First-principles data

amorphous GeSe2, reaction Se-Se + H2S → Se-SH + H-Se of one molecule with one Se-Se bond, at one 2.34 Å bond picked for a low transition state, with the attacked Se bonded to 1 Se and 1 Ge, and the leaving Se to 1 Se and 1 Ge at an angle of 102° to the bond, in the product by r2SCAN+rVV10 (remark: a learned potential made the glass) => Se–Se distance between the attacked center and the leaving atom 3.37 Å, d(Se–S) between the attacked atom and the S from the molecule 2.18 Å, separation between the incoming molecule's S and the transferred H 4.10 Å, distance of the transferred hydrogen atom from the leaving selenium atom 1.50 Å